We ran r²SCAN+rVV10 on AgAuGa2Se4 (silver gold gallium selenide) (space group No. 82) and found that its cell volume per atom is 24 Å3/atom. When the Hf-Co-In compound Hf2Co2In (space group No. 71) is calculated with r2SCAN, the unscreened Drude plasma energy is 3.40 eV, the minimum unscreened plasma energy over polarizations is 2.70 eV, the lowest bulk plasmon energy is 14.74 eV, the solar absorptance of an opaque sample is 43 %, the visible light transmittance of a 10 nm film is 23 % and the hyperbolic bandwidth is 0.00 eV. We ran r2SCAN on BO9P2PbZn (space group No. 2) and found that its opposite-spin valence band edge below the VBM is 0.05 eV and its conduction band edge splitting ΔE_c between spin channels is 4.00 eV. When Tl12PoS5 (space group C2/m) is calculated with r²SCAN+rVV10, the 6s-projected electron count per Tl site in the occupied bands is 1.7, the Tl 6s-band center vs. E_F (occupied states) is -5.59 eV, the 6p-projected electron count per Tl site in the occupied bands is 1.1, the 6p-projected electron count per Po site in the occupied bands is 4.2, the Po 6p-band center vs. E_F (occupied states) is -2.41 eV and the 3p-projected electron count per S site in the occupied bands is 4.6.